{"formula": "MgHg3Se4", "sg": "I-42m", "xc": "DFT (PBEsol)", "remark": "without LO-TO splitting", "highest Γ-point phonon frequency [cm^-1]": 271}
{"formula": "TiSiO4", "sg": "Pnc2", "xc": "PET-MAD-S 1.6+D3(BJ) (machine-learned potential)", "polycrystalline shear modulus in the Voigt-Reuss-Hill approximation [GPa]": 125.7, "modulus of elasticity (Hill average) [GPa]": 326.6, "ν_VRH": 0.299, "polycrystalline P-wave velocity [km s⁻¹]": 9.970, "speed of sound (shear waves, polycrystal) [km s⁻¹]": 5.335, "Debye temperature from elastic constants [K]": 860.2}
{"formula": "C49 HfSi₂", "sg": "Cmcm, no. 63", "case": "at 8 GPa", "xc": "vdW-DF3-opt1", "DOS within ~0.2 eV of EF [states/eV per atom]": 0.208}
{"formula": "Cu₄PtAl₅", "sg": "P4/mmm, no. 123", "xc": "r2SCAN meta-GGA", "remark": "without LO-TO splitting", "highest Γ-point phonon frequency [cm^-1]": 355}
{"formula": "Sr₃La₃P₃TeSe₂", "sg": "Cm, no. 8", "xc": "SevenNet-l3i5 (machine-learned potential)", "ΔEf [eV atom⁻¹]": -1.71}
{"formula": "KTlGeCl₆", "sg": "F-43m, no. 216", "xc": "HSE06 hybrid DFT", "ΔEf [eV atom⁻¹]": -1.23}
{"formula": "YAgOS", "sg": "R-3m, no. 166", "case": "on the lattice of YAgOSe", "xc": "HSE06 hybrid DFT", "calculated minimum direct band gap [eV]": 1.834}
{"formula": "Al2Te2BrI", "sg": "Cm", "xc": "PET-OMat-S+D3(BJ) (machine-learned potential)", "bulk elastic modulus [GPa]": 14}
{"formula": "Sc₃Ti₃W₂Zn₄", "sg": "I4/mmm, no. 139", "xc": "optB88-vdW", "DOS within ~0.4 eV of EF [states/eV per atom]": 1.029, "degree of spin polarisation around EF [%]": -0.21, "largest atomic spin magnetic moment [μ_B]": 0.722}
{"formula": "ZrTiAs", "sg": "I4/mmm, no. 139", "xc": "PBEsol+DMFT", "largest screened d-shell local moment in the paramagnetic phase [μ_B]": 0.211, "largest equal-time local magnetic moment of any d shell [μ_B]": 1.645, "ratio of the quasiparticle effective mass to the band mass": 1.200}
{"formula": "Ta₂RhAu", "sg": "P4/mmm, no. 123", "xc": "PET-OMat-S (machine-learned potential)", "maximum zone-centre vibrational frequency of the computational cell [cm^-1]": 193.0, "formation energy referenced to the P4/mmm phases of TaRh and TaAu [meV atom⁻¹]": -17.66}
{"formula": "MnTe", "sg": "Cmc2₁, no. 36", "case": "+1.2% biaxial strain in the (100) plane", "xc": "optB88-vdW+U+SOC", "magnetic moment per atom [μ_B/atom]": 0.00}